- BaMg₂Si₂O₇ in C2/c, no. 15, uniaxial strain ∥ [100]: -2%: DFT-PBEsol (remark: without LO-TO splitting) highest Γ-point phonon frequency 1015 cm⁻¹
- C34H42N6NiS4 in P-1: rVV10 (remark: doubtful: the cell isn't fully relaxed; without LO-TO splitting) highest Γ-point phonon frequency 3155 cm⁻¹
- ordered Cs₀.₂₅Rb₀.₇₅GdO₂ in R3̄m, no. 166: hybrid DFT (HSE06) (remark: without LO-TO splitting) highest Γ-point phonon frequency 499 cm⁻¹
- CaCuAs in P6̄m2, no. 187: DFT (r2SCAN) (remark: without LO-TO splitting) highest Γ-point phonon frequency 233 cm⁻¹
- CuCAsS in R3m, no. 160: AM05 (remark: without LO-TO splitting) highest Γ-point phonon frequency 1308 cm⁻¹
- Cu₂In₄AsPSe₄ in C222, no. 21: PET-OMAD-S (machine-learned potential) (remark: without LO-TO splitting) highest Γ-point phonon frequency 312 cm⁻¹
- SrAuTeF in P4/nmm, no. 129: PET-MAD-S 1.6+D3(BJ) (machine-learned potential) (remark: without LO-TO splitting) highest Γ-point phonon frequency 264 cm⁻¹
- InPS2Se2 in P1: PET-OMat-S (machine-learned potential) (remark: without LO-TO splitting) highest Γ-point phonon frequency 507 cm⁻¹
- Hf₂ZrN₂ in R3m, no. 160: PET-OMat-S (machine-learned potential) (remark: without LO-TO splitting) highest Γ-point phonon frequency 486 cm⁻¹
- PtBiS in P2₁3, no. 198: hybrid DFT (HSE06) (remark: without LO-TO splitting) highest Γ-point phonon frequency 261 cm⁻¹
- K₂PuCl₆ in P3̄m1, no. 164: DFT-PBEsol (remark: without LO-TO splitting) highest Γ-point phonon frequency 299 cm⁻¹
- C₄H₁₀N₂S₄ in P2₁/c, no. 14, under an applied pressure of 2 GPa: rVV10 (remark: without LO-TO splitting) highest Γ-point phonon frequency 3287 cm⁻¹
- ordered Mg₀.₅Zn₁.₅CoSi in P3m1, no. 156: PET-OMat-S (machine-learned potential) (remark: without LO-TO splitting) highest Γ-point phonon frequency 380 cm⁻¹
- AgCrTe2 in R-3m: PET-OMat-S (machine-learned potential) (remark: without LO-TO splitting) highest Γ-point phonon frequency 240 cm⁻¹
- ZrNiGe2 in P4/nmm: MACE-MPA-0 (machine-learned potential) (remark: without LO-TO splitting) highest Γ-point phonon frequency 260 cm⁻¹
- PtIr₂NiGe₄ in Pm, no. 6: PET-OMat-S (machine-learned potential) (remark: without LO-TO splitting) highest Γ-point phonon frequency 260 cm⁻¹